Simulation summary

compound; space group; case; functional; result
Cs₆CdC₄₈; Cmmm, #65; wavelength: 633, thickness: 10; GGA-PBEsol; "633 nm reflectivity contrast between light polarizations 64 points; color coordinate difference a* − b* 39"
B2 PdAl; -; wavelength: 633, thickness: 10; GGA-PBEsol; 633 nm reflectivity contrast between light polarizations 0 points
LiCuTi₂O₃; P4/mmm, #123; wavelength: 633, thickness: 10; r²SCAN; 633 nm reflectivity contrast between light polarizations 0 points
Pb2CdAuO6; Cmmm; wavelength: 633, thickness: 200; GGA-PBEsol; 633 nm reflectivity contrast between light polarizations 17 points
Ca₃SnN; Pnma, #62; wavelength: 633, thickness: 10; r²SCAN+rVV10; 633 nm reflectivity contrast between light polarizations 11 points
TaSeS; P63mc; -; r²SCAN; 633 nm reflectivity contrast between light polarizations 13 points
In₇Ta₄F₂₄; P1̄, #2; wavelength: 633, thickness: 10; r²SCAN+rVV10; 633 nm reflectivity contrast between light polarizations 54 points